formula  system  theory  remark  shortest O–Si distance among the neighbors of O and of its initial site [Å]  O–Si bond-stretching force constant (closest Si atom among the neighbours of O and of its original site) [eV/Å²]  O–Si distance for the 2nd to 3rd nearest Si atoms among the neighbors of O and of its initial site [Å]  O–Si stretching force constant for the 2nd to 3rd nearest Si atoms among the neighbors of O and of its initial site [eV/Å²]  d(O–Si) for the 4th closest Si atom among the neighbours of O and of its initial site [Å]  O–Si bond-stretching force constant (4th closest Si atom among the neighbours of O and of its original site) [eV/Å²]
4H-carborundum  oxygen replacing carbon, 4H polytype, hexagonal (h) C site, neutral, O relaxed off the site  DFT-PBEsol  from a small supercell, whose images affect the defect strongly  1.77  7.8  1.85  3.8  2.64  4.0